{"formula": "added Mn atom in a-InGaZnO4", "case": "in charge state +3, mean value across supercells", "xc": "r2SCAN", "remark": "a learned potential made the glass", "Bader charge of Mn at the transition state of migration [e]": 1.73, "net spin moment at the migration saddle point [Bohr magnetons]": 4, "dNN(Mn) at the migration transition state [Å]": 1.78, "E_strain of the glass (transition state of migration) [eV]": 6.69}
{"formula": "single Mn impurity in porous organosilicate glass (SiCOH) with methyl groups numbering two-thirds of the Si atoms", "case": "in charge state +1, mean value across supercells", "xc": "r2SCAN", "remark": "the glass is a bond-switching model", "Bader charge of Mn at the transition state of migration [e]": 0.89, "net spin moment at the migration saddle point [Bohr magnetons]": 6, "dNN(Mn) at the migration transition state [Å]": 2.26, "E_strain of the glass (transition state of migration) [eV]": 0.68}